With r2SCAN, we obtain for a (001) slab of monoclinic Ag4Cu [C2/c] (9.2-Å-thick slab) a γ_surf of 0.96 J/m^2.
Calculations on the (110) surface of B2 ZrCo [Pm-3m] (13.3 Å film) with r2SCAN (remark: not the ground state) yield a γ_surf of 1.99 J/m^2.
With PET-OMat-S (machine-learned potential), we obtain for a (001) slab of orthorhombic Au5Ag6Zn [Immm] (18.1-Å-thick slab) a γ_surf of 0.82 J/m^2.
Calculations on the (110) surface of Ta2WMn [Fm-3m] (11.1 Å film) with LDA (remark: doubtful: it includes the strain energy of another functional's geometry) yield a γ_surf of 3.49 J/m^2.
With PBEsol, we obtain for the (010) surface of VCoNi2Si5 [Imm2] (7.6 Å film) a γ_surf of 1.90 J/m^2.
With r2SCAN, we obtain for a (001) slab of orthorhombic CuSn2 [Pnma] (11.7-Å-thick slab) a γ_surf of 0.41 J/m^2.
With vdW-DF-C09, we obtain for a (110) slab of cubic LiTaIrAl [F-43m] (19.4-Å-thick slab) (remark: doubtful: it includes the strain energy of another functional's geometry) a γ_surf of 2.76 J/m^2.
Calculations on a (11-20) slab of hexagonal USi2 (6.0-Å-thick slab) with r2SCAN (remark: doubtful: it includes the strain energy of another functional's geometry) yield a γ_surf of 1.06 J/m^2.
With HSE12s, we obtain for a (110) slab of orthorhombic Fe3Co2Pt4Ni [Pmm2] (4.3-Å-thick slab) (remark: doubtful: it includes the strain energy of another functional's geometry) a γ_surf of 1.56 J/m^2.
Calculations on a (001) slab of tetragonal CaCo4Sn6 [I-42m] (4.6-Å-thick slab) with mBEEF (remark: doubtful: it includes the strain energy of another functional's geometry) yield a γ_surf of 1.18 J/m^2.
Calculations on the (010) surface of CsRbAuP [Ama2] (7.6 Å film) with PET-MAD-S 1.6 (machine-learned potential) yield a γ_surf of 0.33 J/m^2.
Calculations on a (110) slab of cubic LiNbIrAl [F-43m] (10.8-Å-thick slab) with MACE-MPA-0+D3(BJ) (machine-learned potential) yield a γ_surf of 2.55 J/m^2.
Calculations on the (11-20) surface of Hf3NbC2Si2 [P3m1] (4.8 Å film) with TM (remark: doubtful: it includes the strain energy of another functional's geometry) yield a γ_surf of 2.66 J/m^2.
With r2SCAN, we obtain for the (10-10) surface of SrPt3Si2 [P63/mmc] (7.2 Å film) a γ_surf of 1.47 J/m^2.
With HSE06, we obtain for the (100) surface of Ca2Rh2Sb [C2/c] (4.8 Å film) (remark: doubtful: it includes the strain energy of another functional's geometry) a γ_surf of 1.08 J/m^2.
With HSE06, we obtain for a (001) slab of orthorhombic ScGe3 [Cmcm] (3.8-Å-thick slab) (remark: doubtful: it includes the strain energy of another functional's geometry) a γ_surf of 0.90 J/m^2.